Computed values

Formula & Space group & System & Method & Remark & Result & expt. \\
\hline
PbSn$_{2}$Se$_{3}$ & P$\bar{3}$m1 & - & PET-OMat-S (machine-learned potential) & without LO-TO splitting & highest optical phonon frequency at Γ 151 cm⁻¹ & - \\
Si7Ge2Sn5 & R3m & -1.6% biaxial strain in the (10-10) plane & DFT-r2SCAN & - & E(ε) − E(0) 6.272 meV/atom; mean in-plane stress σ$_{∥}$ (positive = tensile) -2.404 GPa & - \\
tetragonal BaTiO3 & P4mm & - & WC & - & calculated minimum direct energy gap 2.200 eV & smallest direct gap = 3.13 eV (tetragonal, single crystal, 298 K, from k^2 extrapolation, optical absorption edge) \\
PdCuAuIn & Pmmm & under an applied pressure of 4.5 GPa & DFT-PBEsol & - & volume 15.3 Å^3/atom & - \\
Ba2SrHgO4 & P2/m & - & DFT (LDA) & - & CBM effective mass 0.36 m_0 & - \\
CO$_{2}$ & R$\bar{3}$c & under an applied pressure of 3 GPa & HSE06+D3 & - & minimum optical phonon frequency ω$_{min}$ at the Γ point (imaginary modes negative) 52.44 cm⁻¹ & - \\
RbAg$_{2}$TlSe$_{2}$ & P$\bar{3}$m1 & - & PET-OMat-S (machine-learned potential) & - & Hill-averaged shear modulus G$_{H}$ 13.39 GPa; Hill-averaged Young's modulus 34.71 GPa; elastic stiffness coefficient c$_{11}$ 65.43 GPa; elastic stiffness coefficient c$_{12}$ 32.52 GPa; elastic stiffness coefficient c$_{13}$ 16.50 GPa; elastic stiffness coefficient c$_{33}$ 27.19 GPa & - \\
Sn$_{2}$Si$_{5}$C & P3m1 & - & MACE-MPA-0 (machine-learned potential) & - & minimum optical phonon frequency ω$_{min}$ at the Γ point (imaginary modes negative) 40.19 cm⁻¹ & - \\